First-principles data

compound	symmetry	system	method	remark	result
F3 Li6 Ni1 O6 V2	P-31m, no. 162	-	r²SCAN+U	-	highest magnetic moment on any atom 1.65 μ_B; magnetisation μ_0M 0.08 T; energy advantage of parallel spin alignment over the best alternative arrangement -2 meV per magnetic atom
K1 P1 Sr2 (0001)	R-3m, no. 166	-	DFT-r2SCAN	-	surface energy γ 0.20 J/m²
Cd1 In1 P1 S1	P3m1, no. 156	-	DFT-HSE06	-	theoretical bandgap 1.62 eV
Mn1 Pd4	I4/m, no. 87	-	DFT-r2SCAN	-	average interband ε_2 from 800 to 2500 nm 57.6; spectrally averaged (700–1350 nm) volume-normalised absorption of a small nanosphere in water 3.7 μm² per μm³; spectrally averaged (400–700 nm) volume-normalised absorption of a small nanosphere in water 14.4 μm² per μm³
Eu2BN2Br	R-3m	-	DFT-r2SCAN	the magnetic order is undecided	net magnetic moment μ 2.33 μB per atom
CoIrAl6	P-6m2	(10-10) surface, no spin	DFT-r2SCAN	-	surface energy γ 1.36 J/m²
BaLaC4	I41/amd	-	DFT-r2SCAN	-	rigidity modulus 28 GPa; elastic modulus 74 GPa
Cd1 Ga2 N4 Sn1	Pmn21, no. 31	-	DFT-r2SCAN	-	net magnetic moment μ 0.00 μB per atom
Rb3Ag2GaS4	P21/c	-	r²SCAN+rVV10	-	atomic volume 29.5 Å3/atom
As5 B3 W1	P63mc, no. 186	temperature: 300	Boltzmann equation in r²SCAN	-	directionally averaged lattice thermal conductivity κ_L at 300 K from the r2SCAN phonon BTE 81.94 W/(m·K); r2SCAN phonon thermal conductivity κ_ph in the direction of poorest heat conduction at 300 K 26.75 W/(m·K); ratio of the largest to the smallest principal lattice thermal conductivity at 300 K calculated with r2SCAN 4.1; mean phonon Γ/ω (r2SCAN, 300 K) 0.1 %; ratio of coherence conductivity κ_c to total lattice thermal conductivity κ_L at 300 K (BTE with the r2SCAN functional) 0.00 %
N1 Sc3 Zn1	Pm-3m, no. 221	-	DFT-r2SCAN	-	net magnetic moment μ 0.00 μB per atom
CoTiTa2O8	Cmmm	-	r²SCAN+U	-	highest magnetic moment on any atom 2.61 μ_B; magnetisation μ_0M 0.00 T; energy advantage of parallel spin alignment over the best alternative arrangement -4 meV per magnetic atom
YTa2O5N	Pc	gap: HSE06, wavelength: 589, thickness: 500	r²SCAN with independent particles and HSE06's gap, at 589 nm	-	refractive index n at 589 nm (below the direct band gap) 2.32; Δn at 589 nm (for hν < direct E_g) 0.012
Sc3BN	R-3m	-	DFT-r2SCAN	-	crystal density 3.52 g/cm^3; cohesive energy E_c 5.72 eV/atom; total DOS at the Fermi energy 0.577 per eV per atom
Au1 Cu1 Na2 O4	P2/m, no. 10	temperature: 300	Boltzmann equation in PET-MAD, on a structure that the potential relaxed and DFT didn't	-	orientationally averaged κ_ph at T = 300 K from the BTE with MLIP force constants 10.47 W/(m·K); lattice contribution to the thermal conductivity at 300 K, maximum over all directions (Boltzmann transport, machine-learnt potential) 24.20 W/(m·K); κ_L along the lowest-κ direction at 300 K (MLIP, BTE) 2.45 W/(m·K); κ_L anisotropy (max/min) at 300 K from the phonon BTE with an ML potential 9.90; κ_L,avg (300 K, isotopically pure, BTE, MLIP) 10.52 W/(m·K); mode-averaged relative phonon linewidth ⟨Γ/ω⟩ (MLFF + BTE, 300 K) 2.89 %
Nb1 O2 (010)	P21/c, no. 14	-	r²SCAN+rVV10	-	vacuum work function 4.69 eV